| Crystal | Symmetry | Functional | Result |
|---|---|---|---|
| MgCrO₃ | Pnma, No. 62 | r2SCAN+U shifted to the HSE06 gap | refractive index at 589 nm for light polarized along a 4.17; refractive index n_b at 589 nm 2.78; n_c(589 nm) 3.34 |
| CaCl₂F₂ | C2/m, No. 12 | r2SCAN+rVV10 shifted to the HSE06 gap | refractive index n_b at 589 nm 1.52; n (λ = 589 nm, E at 27° to a) 1.54; refractive index at 589 nm at 35° to the c axis 1.92 |
| CuUF₆ | P1̄, No. 2 | r2SCAN+U shifted to the HSE06 gap | n (λ = 589 nm, E at 39° to b) 1.60; refractive index at 589 nm at 42° to the c axis 4.04; principal refractive index at 589 nm (axis close to the bc-plane normal) 5.73 |
| LiSn₂BrCl₄ | C2/m, No. 12 | r2SCAN+rVV10 shifted to the HSE06 gap | refractive index at 589 nm at 27° to the c axis 2.22; refractive index n_b at 589 nm 2.46; n (λ = 589 nm, E at 52° to a) 2.51 |